- PaRuV$_{2}$O$_{8}$ (space group Cmmm): r2SCAN+U shifted to the HSE06 gap direct absorption onset at α = 10 μm⁻¹ 2.09 eV, α at 589 nm (direct transitions only) 13 per μm
- CsLuMnS3 (space group Cmcm): r2SCAN+rVV10 shifted to the HSE06 gap direct absorption onset at α = 10 μm⁻¹ 3.91 eV
- Rb$_{3}$LiPtO$_{4}$ (space group C2/c): r2SCAN shifted to the HSE06 gap direct absorption onset at α = 10 μm⁻¹ 2.30 eV
- K2Zn2AsP (space group P-6m2): r2SCAN+rVV10 shifted to the HSE06 gap direct absorption onset at α = 10 μm⁻¹ 2.78 eV, α at 589 nm (direct transitions only) 6.3 per μm
- Mn$_{2}$CrV$_{3}$(PO$_{4}$)$_{6}$ (space group P1): r2SCAN+U shifted to the HSE06 gap direct absorption onset at α = 10 μm⁻¹ 1.91 eV
- YBiOSe$_{2}$ (space group P4/nmm): r2SCAN shifted to the HSE06 gap with spin–orbit coupling direct absorption onset at α = 10 μm⁻¹ 1.17 eV
- CsCuO (space group Cmcm): r2SCAN+rVV10 shifted to the HSE06 gap direct absorption onset at α = 10 μm⁻¹ 3.43 eV
- La$_{3}$Al$_{2}$TiO$_{9}$ (space group C2/m): r2SCAN+U shifted to the HSE06 gap direct absorption onset at α = 10 μm⁻¹ 5.35 eV
- C$_{14}$H$_{10}$N$_{4}$ (space group P-1): r2SCAN+rVV10 shifted to the HSE06 gap direct absorption onset at α = 10 μm⁻¹ 4.13 eV
- KTlS$_{4}$ (space group P1): r2SCAN+rVV10 shifted to the HSE06 gap direct absorption onset at α = 10 μm⁻¹ 2.39 eV
- C$_{14}$H$_{10}$O$_{8}$ (space group C2/c): r2SCAN+rVV10 shifted to the HSE06 gap direct absorption onset at α = 10 μm⁻¹ 3.28 eV
- NiGaTeO6 (space group P-31c): r2SCAN+U shifted to the HSE06 gap direct absorption onset at α = 10 μm⁻¹ 1.24 eV, α at 589 nm (direct transitions only) 29 per μm
- RbNaTcO$_{4}$ (space group I-4): r2SCAN shifted to the HSE06 gap direct absorption onset at α = 10 μm⁻¹ 5.36 eV
- Na$_{2}$Pd(SeO$_{4}$)$_{2}$ (space group P-1): r2SCAN shifted to the HSE06 gap direct absorption onset at α = 10 μm⁻¹ 5.47 eV
- CaCu$_{2}$F$_{9}$ (space group P321): r2SCAN shifted to the HSE06 gap direct absorption onset at α = 10 μm⁻¹ 0.96 eV
- C38H24Co2N6O10 (space group P-1): r2SCAN+rVV10 shifted to the HSE06 gap direct absorption onset at α = 10 μm⁻¹ 4.38 eV